Computed values

## bare Co(0001), surface Co atom (bonded to 9 Co, and to F of the adsorbate; 0.1 Å above the adsorbate-free surface's top heavy atom; one of 5 alike) beside the adsorbed product of the step MoF6 → MoF5* + F*, coverage 1.19 per nm²
r²SCAN on r²SCAN+rVV10 geometries results
remark: the product may have lower forms
net Bader charge of the cobalt atom in the ground state: 0.14 e
final-state partial charge on Co from Bader analysis, including the charge of the core hole: 0.03 e
local spin magnetic moment on Co in the ground state: 1.83 μ_B
local spin magnetic moment on Co in the core-hole state: 0.53 μ_B
spread of initial-state Co 2p3/2 binding-energy shifts over like sites (maximum minus minimum): 0.07 eV

## uncovered (111) face of CoSi2 with a terminal silicon–cobalt–silicon trilayer, surface Co atom (bonded to 7 Si, and to S of the adsorbate; 0.3 Å below the adsorbate-free surface's top heavy atom) beside intact adsorbed BuSH, adsorbate coverage of 0.91 per nm²
r²SCAN on r²SCAN+rVV10 geometries results
net Bader charge of the cobalt atom in the ground state: -0.65 e
final-state partial charge on Co from Bader analysis, including the charge of the core hole: -0.45 e

## Co adatom on free-standing DV-graphene, at its final position after adsorption
r²SCAN+rVV10 results
Co Bader charge: 0.84 e
minimum Co–C separation: 1.93 Å

## interstitial Co in organosilicate glass (SiCOH) with a CH3/Si ratio of 2/3, charge state 0, averaged over cells
DFT-r2SCAN results
remark: the glass is a bond-switching model
Bader atomic charge of Co at the migration starting point: 0.94 e
total magnetic moment in the initial state of migration: 3 μ_B
nearest-neighbour distance of Co in the initial state of migration: 1.57 Å
initial-state strain energy of the glass matrix for migration: 5.11 eV